DFT results

A Ga atom (bonded to 5 O at 1.85 to 2.05 Å) in Ga-Zn-O in the amorphous phase (Ga:Zn at. ratio 5:1) (defect-free, quenched sample 8) was studied in HSE06 on r²SCAN geometries (remark: such values missed their lab check; a learned potential made the glass), where its quadrupole coupling C_Q of ⁷¹Ga equals 4.8 MHz.
Within LAK on r²SCAN geometries, a Ga atom (bonded to 4 O; 3.39 Å from the defect) at an O vacancy (charge +2; the missing O was bonded to 2 Ga and 1 Zn; nearest metals Ga at 2.0 Å, Ga at 2.3 Å, Zn at 2.5 Å, Ga at 3.1 Å and Ga at 3.4 Å) in Ga-Zn-O in the amorphous phase (Ga:Zn at. ratio 2:1) (remark: such values missed their lab check; a learned potential made the glass; includes a lasting rearrangement of the glass) is found to have a quadrupole coupling C_Q of ⁷¹Ga of -16.7 MHz.
Within HSE06 on r²SCAN geometries, a Ga atom (neighbours O at 1.81, 1.82, 1.83 and 1.86 Å; nearest metal Zn at 2.81 Å; 2.29 Å from the defect) at interstitial H (charge +1; as a hydroxyl; nearest metals Ga at 2.3 Å, Ga at 2.3 Å, Zn at 2.4 Å, Ga at 2.7 Å and Zn at 3.0 Å) in Ga-Zn-O in the amorphous phase (Ga:Zn at. ratio 1:1) (remark: such values missed their lab check; a learned potential made the glass; includes a lasting rearrangement of the glass) is found to have a quadrupole coupling C_Q of ⁷¹Ga of -15.0 MHz and a field-gradient asymmetry η of 0.46.
Within LAK on r²SCAN geometries, a Ga atom (bonded to 5 O; to 4 O without the defect; 3.82 Å from the defect) at an O vacancy (charge +2; the missing O was bonded to 3 Ga; nearest metals Ga at 1.6 Å, Ga at 2.4 Å, Ga at 3.1 Å, In at 3.3 Å and Ga at 3.6 Å) in In-Ga-O in the amorphous phase (In:Ga at. ratio 1:5) (remark: such values missed their lab check; a learned potential made the glass; includes a lasting rearrangement of the glass; the sign means little, as η is near 1) is found to have a quadrupole coupling C_Q of ⁷¹Ga of -17.9 MHz.
Within LAK on r²SCAN geometries, a Ga atom (bonded to 5 O; 2.56 Å from the defect) at interstitial H (charge -1; as a hydroxyl; nearest metals Ga at 2.6 Å, In at 2.7 Å, In at 2.8 Å, In at 3.0 Å and In at 3.4 Å) in amorphous oxide with a metal composition of In:Ga:Zn = 3:2:1 (remark: such values missed their lab check; a learned potential made the glass; it may ionize in a larger cell; metals trap two of the electrons, and in HSE06 such forms are almost never as stable as charge +1) is found to have a quadrupole coupling C_Q of ⁷¹Ga of -27.4 MHz.
A Ga atom (bonded to 4 O at 1.81 to 1.87 Å) in amorphous In-Ga-Zn oxide (In:Ga:Zn = 1:4:1) (defect-free, quenched sample 3) was studied in r2SCAN meta-GGA (remark: such values missed their lab check; a learned potential made the glass; the sign means little, as η is near 1), where its quadrupole coupling C_Q of ⁷¹Ga equals 11.0 MHz and its field-gradient asymmetry η equals 1.
A Ga atom (bonded to 5 O at 1.85 to 2.22 Å) in amorphous In-Ga-Zn oxide (In:Ga:Zn = 1:2:1) (defect-free, quenched sample 5) was studied in r2SCAN meta-GGA (remark: such values missed their lab check; a learned potential made the glass), where its quadrupole coupling C_Q of ⁷¹Ga equals 16.3 MHz and its field-gradient asymmetry η equals 0.41.
A Ga atom (bonded to 4 O; 1.73 Å from the defect) at an O vacancy (charge +2; the missing O was bonded to 1 In and 2 Ga; nearest metals Ga at 1.7 Å, Ga at 2.0 Å, In at 2.5 Å, Ga at 3.0 Å and Ga at 3.0 Å) in amorphous In-Ga oxide (In:Ga = 1:2) was studied in HSE06 on r²SCAN geometries (remark: such values missed their lab check; a learned potential made the glass), where its quadrupole coupling C_Q of ⁷¹Ga equals 13.3 MHz.
A Ga atom (bonded to 4 O; to 5 O without the defect; 2.05 Å from the defect) at an O vacancy (charge 0; the missing O was bonded to 3 Ga; nearest metals Ga at 1.5 Å, Ga at 1.6 Å, Ga at 2.1 Å, Ga at 3.2 Å and Ga at 3.4 Å) in glassy Ga$_{2}$O$_{3}$ was studied in HSE06 on r²SCAN geometries (remark: such values missed their lab check; a learned potential made the glass), where its quadrupole coupling C_Q of ⁷¹Ga equals 26.1 MHz.
Within r2SCAN meta-GGA, a Ga atom (neighbours O at 1.85, 1.87 and 1.91 Å; H at 1.58 Å; nearest metal Zn at 2.96 Å; 1.58 Å from the defect) at an O vacancy holding two H (charge +2; as one H on metal and a hydroxyl; the missing O was bonded to 1 Ga and 3 Zn; nearest metals Ga at 1.7 Å, Zn at 2.3 Å, Zn at 2.8 Å, Zn at 3.0 Å and Zn at 3.4 Å) in Ga-Zn-O in the amorphous phase (Ga:Zn at. ratio 1:2) (remark: such values missed their lab check; a learned potential made the glass) is found to have a quadrupole coupling C_Q of ⁷¹Ga of -18.7 MHz and a field-gradient asymmetry η of 0.75.
A Ga atom (bonded to 4 O; 2.44 Å from the defect) at an O vacancy (charge +2; the missing O was bonded to 2 In and 1 Ga; nearest metals In at 2.0 Å, In at 2.1 Å, Ga at 2.4 Å, In at 2.9 Å and Ga at 3.4 Å) in In-Ga-O in the amorphous phase (In:Ga at. ratio 2:1) was studied in r2SCAN meta-GGA (remark: such values missed their lab check; a learned potential made the glass; includes a lasting rearrangement of the glass), where its quadrupole coupling C_Q of ⁷¹Ga equals 17.5 MHz and its field-gradient asymmetry η equals 0.76.
A Ga atom (bonded to 4 O; 2.85 Å from the defect) at an O vacancy holding one H (charge +1; as H on metal; the missing O was bonded to 2 In and 1 Ga; nearest metals Ga at 1.9 Å, In at 1.9 Å, In at 2.5 Å, Ga at 2.9 Å and Zn at 3.0 Å) in amorphous oxide with a metal composition of In:Ga:Zn = 2:3:1 was studied in r2SCAN meta-GGA (remark: such values missed their lab check; a learned potential made the glass), where its quadrupole coupling C_Q of ⁷¹Ga equals 6.1 MHz and its field-gradient asymmetry η equals 0.87.
A Ga atom (bonded to 4 O; 2.08 Å from the defect) at an O vacancy (charge +2; the missing O was bonded to 1 In, 1 Ga and 1 Zn; nearest metals In at 2.1 Å, Ga at 2.1 Å, Zn at 2.4 Å, In at 3.2 Å and Ga at 3.3 Å) in amorphous oxide with a metal composition of In:Ga:Zn = 3:1:1 was studied in HSE06 on r²SCAN geometries (remark: such values missed their lab check; a learned potential made the glass), where its quadrupole coupling C_Q of ⁷¹Ga equals 27.8 MHz.
A Ga atom (bonded to 4 O; 3.55 Å from the defect) at an O vacancy holding one H (charge -1; as H on metal; the missing O was bonded to 2 Ga and 2 Zn; nearest metals Ga at 1.6 Å, Zn at 1.7 Å, Zn at 2.0 Å, Ga at 2.5 Å and Zn at 3.4 Å) in amorphous InGaZnO4 (cooled at 3 K/ps) was studied in r2SCAN meta-GGA (remark: such values missed their lab check; a learned potential made the glass; it may ionize in a larger cell; metals trap two of the electrons, and in HSE06 such forms are almost never as stable as charge +1; the sign means little, as η is near 1), where its quadrupole coupling C_Q of ⁷¹Ga equals 6.4 MHz and its field-gradient asymmetry η equals 0.95.
A Ga atom (bonded to 5 O at 1.88 to 2.01 Å) in amorphous oxide with a metal composition of In:Ga:Zn = 1:3:2 (defect-free, quenched sample 8) was studied in r2SCAN meta-GGA (remark: such values missed their lab check; a learned potential made the glass), where its quadrupole coupling C_Q of ⁷¹Ga equals 24.1 MHz and its field-gradient asymmetry η equals 0.68.
A Ga atom (bonded to 4 O; 3.05 Å from the defect) at an O vacancy (charge 0; the missing O was bonded to 1 Ga and 3 Zn; nearest metals Zn at 1.5 Å, Ga at 2.2 Å, Zn at 2.4 Å, Zn at 2.6 Å and Ga at 3.1 Å) in amorphous oxide with a metal composition of In:Ga:Zn = 1:3:6 was studied in HSE06 on r²SCAN geometries (remark: such values missed their lab check; a learned potential made the glass; it may ionize in a larger cell), where its quadrupole coupling C_Q of ⁷¹Ga equals -16.8 MHz.